hydrogen interstitial close to the amorphous ZrO2/amorphous Al2O3 interface (distance to interface 2 = 4.7 Å, in a-Al2O3, CN(O) = 1 at q = +1, CN(Al) = 2 at q = -1, EF - E_VBM(a-ZrO2) = 0, μ referenced to H2 molecules) was studied in r2SCAN meta-GGA (remark: one site in one model; not checked against measurements), where its defect formation energy in charge state 0 equals 2.33 eV and its defect formation energy in charge state -1 equals 3.95 eV.
Within LAK on r2SCAN geometries, an O atom (bonded to 4 Zn; 2.88 Å from the defect) at interstitial H (charge -1; as a hydroxyl; nearest metals Zn at 2.3 Å, Zn at 2.5 Å, Zn at 2.7 Å, In at 2.7 Å and In at 2.7 Å) in amorphous In-Zn-O with In:Zn = 1:3 (remark: such values missed their lab check; a learned potential made the glass; it may ionize in a larger cell; metals trap two of the electrons, and in HSE06 such forms are almost never as stable as charge +1) is found to have a ¹⁷O QCC (C_Q) of 2.33 MHz.
Within r2SCAN meta-GGA, an In atom (bonded to 4 O; to 6 O without the defect; 2.21 Å from the defect) at an O vacancy (charge 0; the missing O was bonded to 2 In, 1 Ga and 1 Zn; nearest metals Ga at 1.4 Å, In at 2.0 Å, In at 2.2 Å, Zn at 2.6 Å and Ga at 3.2 Å) in In-Ga-Zn oxide (amorphous, 3:1:1 metal atomic ratio) (remark: not checked against measurements; a learned potential made the glass; it may ionize in a larger cell; with the core hole its sign may differ) is found to have an initial-state In 1s core-level binding energy shift relative to the In average in the defect-free film of 0.54 eV and an initial-state ΔBE(In 1s) vs. the same atom without the defect of 0.20 eV.
SiH3Cl on the Si-terminated CoSi2(111) surface with a precoverage of 4.0 Cp per nm² (slab area 1.49 × 10⁻¹⁴ cm² per cell) was studied in RPBE//rev-vdW-DF2 (remark: the same calculation in rev-vdW-DF2 missed its lab check on clean surfaces; the layer has a lower arrangement that the search missed), where its adsorbate binding energy (negative = attractive) equals 0.21 eV.
Within r2SCAN meta-GGA, molybdenum-doped α-Ga2O3 (R-3c), 6.25% Ga-site substitution, 2.6×10²¹ cm⁻³ (regularly spaced neutral dopants, constrained to the pristine r2SCAN cell, no SO coupling) (remark: not checked against measurements; one dopant per cell can't show mixed charge states) is found to have a host-band free-carrier count per dopant of 0.00.
the gas-phase oxidative addition Ir(acac)(cod) + CH4 → IrH(acac)(CH3)(cod) (acac: acetylacetonate, cod: 1,5-cyclooctadiene) was studied in ωB97M-V//ωB97X-D3(BJ), where its Eckart-barrier tunneling enhancement factor at the highest saddle point at 100 °C equals 1.8, its Eckart-barrier tunneling enhancement factor at the highest saddle point at 200 °C equals 1.4, its Eckart-barrier tunneling enhancement factor at the highest saddle point at 300 °C equals 1.3 and its Eckart-barrier tunneling enhancement factor at the highest saddle point at 400 °C equals 1.2.
Dissolved Ag in HfB2 (P6/mmm) (rich limits set by the pure elements or spontaneous vacancies, ignoring other compounds) was studied in PBEsol on r2SCAN geometries (remark: the same calculation in r2SCAN missed its lab check; may not be converged with the cell's size; this route is in doubt), where its equilibrium activation energy for diffusion by the Hf vacancy mechanism, relative to its most stable site (Hf-rich limit) equals 12.10 eV and its equilibrium activation energy for diffusion by the Hf vacancy mechanism, relative to its most stable site (B-rich limit) equals 7.09 eV.
The reaction O-SiH3* + MeNH2 → O-SiH2(NHMe)* + H2 (co-reactant's ligand exchange; following O-H* + SiH3(NiPr2) → O-SiH3* + HNiPr2; the grafted Si is bonded to one O of the surface) on α-cristobalite SiO2(101) with 4.9 single silanols per nm² (1.63 nm² cell) was studied in rev-vdW-DF2//r2SCAN+rVV10 (remark: not checked against measurements), where its adsorption energy prior to reaction (negative values indicate binding) equals -0.89 eV, its reaction energy from separated reactants to separated products equals -0.83 eV, its E(separated products) − E(separated reactants) at the best site found equals -0.97 eV, its ΔE (separated reactants → adsorbed products, before desorption) equals -0.89 eV and its E_des of the gas-phase product equals 0.06 eV.
Within r2SCAN with a full core hole, a hydroxyl's O at interstitial H (charge +1) in In-Ga-Zn oxide (amorphous, 1:1:2 metal atomic ratio) (remark: such values missed their lab check; a learned potential made the glass; some sites include a lasting rearrangement of the glass) is found to have a photon energy at which the O K-edge absorption cross-section rises to 0.25 Mb (mean of 34 sites, 1 eV broadening, calibrated on the experimental ZnO peak) of 533.48 eV, a lowest site-resolved O K-edge NEXAFS onset (34 sites, threshold of 0.25 Mb, spectra broadened by 1 eV and calibrated to the experimental peak of ZnO) of 532.66 eV, a max E_onset of the O K edge (34 sites, σ_abs = 0.25 Mb, broadening 1 eV, aligned to exp. ZnO peak) of 534.38 eV, a 1σ width of the distribution of O K-edge absorption onset energies over 34 sites of 0.43 eV, an average O K-edge NEXAFS onset energy (4 sites each bonded to 1 Ga and 1 Zn, 0.25 Mb cross-section criterion, 1 eV broadening, aligned using the experimental ZnO peak) of 533.82 eV and an average O K-edge NEXAFS onset energy (7 sites each bonded to 2 In and 1 Zn, 0.25 Mb cross-section criterion, 1 eV broadening, aligned using the experimental ZnO peak) of 533.24 eV.
hexagonal zinc monoxide (P6_3mc) (wurtzite, uniaxial compression along [2-1-10], all other stress components relaxed) was studied in r2SCAN meta-GGA (remark: past the first instability in r2SCAN), where its compressive load per unit instantaneous area at 26% axial shortening equals 72.4 GPa, its compressive load per unit instantaneous area at 28% axial shortening equals 88.1 GPa and its compressive load per unit instantaneous area at 30% axial shortening equals 106.5 GPa.
Within r2SCAN ΔSCF on r2SCAN+rVV10 geometries, a C atom (bonded to N and 2 C, and to La of the surface) of intact adsorbed aniline on La2O3(0001) (hexagonal phase, clean surface) (areal coverage of 0.83 per square nanometer) (remark: not checked against measurements) is found to have an initial-state part of the C 1s shift (relative to C bonded to N and 2 C in gaseous aniline) of 0.81 eV.
The reaction Si-Si + NH3 → Si-NH2 + H-Si of one molecule with one Si-Si bond in Si-rich hydrogenated amorphous silicon nitride (a-SiN:H, 13 at.% H, Si52N56H16 supercell) (at one 2.37 Å bond picked as typical, with the attacked Si bonded to 2 N and 2 Si, and the leaving Si to 1 H, 2 N and 1 Si at angles of 100°, 114° and 119° to the bond) was studied in r2SCAN+rVV10 (remark: this method missed its lab check on reaction energies; the glass is a bond-switching model; other bonds change too), where its reaction Gibbs energy at 25 °C and 1 bar partial pressure of each gas equals 1.23 eV, its reaction Gibbs energy at 400 °C and 1 bar partial pressure of each gas equals 1.92 eV and its reaction Gibbs energy at 900 °C and 1 bar partial pressure of each gas equals 2.82 eV.
GaN, layered hexagonal, buckling suppressed by constraint, cation-site dopants Ca (12.5%) and Sn (12.5%) (0 GPa, Ga36Ca6Sn6N48 quasirandom supercell, single configuration) was studied in r2SCAN meta-GGA (remark: not checked against measurements), where its a equals 3.443 angstrom and its cell length c equals 4.738 angstrom.
Within rev-vdW-DF2, the surface reaction NO(ads) → N(ads) + O(ads) on Al/Ru-terminated RuAl(110) (remark: not checked against measurements) is found to have a reaction energy with each species adsorbed separately of -2.20 eV.
N_O–Li_Ga in β-gallium sesquioxide (charge +1, spin 1, on the Ga site with 4 O at a mean 1.84 Å and the O site with 3 Ga at a mean 1.91 Å, about C1 symmetry, nucleus: Ga with 5 O at 1.92 to 2.04 Å and 1 N at 2.20 Å, 2.2 Å from the atom with the most spin) was studied in r2SCAN on HSE06 geometries, where its N↑ − N↓ in the atom's Voronoi cell equals 0.034 electrons.
the short-circuited Mo(110)/Pca2_1-ZrO2(001)/Mo(110) heterostructure (8 cation planes thick, bcc Mo strained to fit the film, abrupt single-domain model, polarization counted from cubic fluorite, with 1/2 O added and 1/2 H added for each outermost cation at its top interface, polarized away from the top interface) was studied in PBEsol on r2SCAN+rVV10 geometries (remark: the same calculation in HSE06 missed its lab check), where its electron Schottky barrier height with polarization pointing away from the interface equals 1.02 eV, its electron barrier Φe at the interface with positive bound polarization charge equals 1.15 eV, its depth of the valence-band maximum below the electrode Fermi level (P away from the interface) equals 2.81 eV and its hole SBH at the interface on the head side of the polarization vector equals 2.68 eV.
Sc_Hf–Sc_Hf in polar orthorhombic hafnium(IV) oxide (Pca2_1) (ground-state configuration in each charge state) was studied in DD-r2SCAN (remark: the pair may not be bound; not checked against measurements), where its lowest eigenvalue of the elastic dipole tensor in charge state -2, with the Fermi level at the VBM (positive for lattice expansion) equals -0.7 eV, its middle of the three eigenvalues of the elastic dipole P, charge state q = -2, Fermi level pinned at the VBM, P > 0 for expansion equals 5.5 eV and its largest eigenvalue of the defect force-dipole tensor at charge -2, with the Fermi level at the valence band edge (positive when the defect expands the lattice) equals 6.5 eV.
Within RPBE on rescaled r2SCAN geometries, an excess nitrogen atom in a-Ta50N32O18 (in a single cell, highest saddle point of the easiest unbounded migration path, Ta neighbours at 1.95, 1.96, 2.02, 2.15 Å, ZPE-uncorrected) (remark: not checked against measurements; a site's energy may be too low, if the glass itself settled; a most stable site has a host atom moved to another place, and a lower one may have been missed; exchange with the host's own atoms wasn't searched, and may be easier; for H in metallic glasses such barriers are mostly above the measured ones; a learned potential made the glass) is found to have a diffusion activation energy of 2.93 eV.
Within r2SCAN meta-GGA, the recoil ejection of Al from the surface of (111)-oriented aluminum with 10.9 × 10¹⁴ oxygen atoms/cm² added to its bare surface (θ = 0° kick along the outward normal to Al, anchored by 9 Al-Al and 3 Al-O bonds, 0.68 Å below the highest atom, 0.83 nm² cell, 0 K) is found to have a mean length of the Al-Al bonds anchoring it to the surface, before the kick of 2.89 angstrom, a mean length of its Al-O bonds to the surface before the kick of 1.78 angstrom, a pre-recoil Bader charge QB of the Al that receives the kick of 2.01 e, a pre-recoil average Bader net charge of the aluminum atoms bonded to it of 0.95 e and a pre-recoil average Bader net charge of the oxygen atoms bonded to it of -1.71 e.
Within RPBE on r2SCAN geometries, interstitial Ni diffusion in hexagonal titanium (P6_3/mmc) (remark: the same calculation in r2SCAN missed its lab check) is found to have an E_saddle,max − E_sub of 1.40 eV.
Within r2SCAN+rVV10, tetragonal HfO2 (P42/nmc) whose O sites are 3.12% vacant, uncompensated (epitaxially matched to polar-phase (111) at 0% in-plane biaxial strain, oriented to minimize its own energy, Hf32O62 cell) (remark: this method missed its lab check) is found to have an energy relative to the polar orthorhombic Pca2_1 film of 73.4 meV per formula unit.
Within HSE06 on r2SCAN geometries, an O atom (bonded to 4 In; 3.45 Å from the defect) at an O vacancy holding one H (charge +1; as H on metal; the missing O was bonded to 2 In and 1 Ga; nearest metals Ga at 1.7 Å, In at 2.1 Å, In at 2.3 Å, Ga at 3.4 Å and Ga at 3.5 Å) in amorphous In-Ga oxide (In:Ga = 1:2) (remark: such values missed their lab check; a learned potential made the glass) is found to have a ¹⁷O QCC (C_Q) of 5.13 MHz.
Se-site-doped ZnSe (F-43m) with 3.4×10²⁰ N atoms per cm³ (1.56% of that sublattice) (neutral dopants arranged periodically, cell fixed to the undoped r2SCAN cell) was studied in r2SCAN meta-GGA (remark: not checked against measurements), where its Δ(E_VBM − EF) on switching on spin-orbit coupling for the pristine host in the rigid-band approximation (RBA) at the same p-type carrier density equals 0.066 eV.
Within r2SCAN-D4//rev-vdW-DF2, the sublimation Zn4(C7H14NO2)4(Me)4(s) → Zn4(C7H14NO2)4(Me)4(g) (C7H14NO2 has SMILES CC(C)N(C(=O)[O-])C(C)C) (molecular crystal, space group P41, 4 formula units per primitive cell) (remark: the same calculation in rev-vdW-DF2 missed its lab check on differences between like compounds) is found to have a ΔE_sub (static, no vibrations) of 154.1 kJ/mol, a latent heat of sublimation at 298 K, estimated by subtracting 2RT from the static energy of 149.2 kJ/mol and a D4 contribution to ΔE_sub (static) of 116.8 kJ/mol.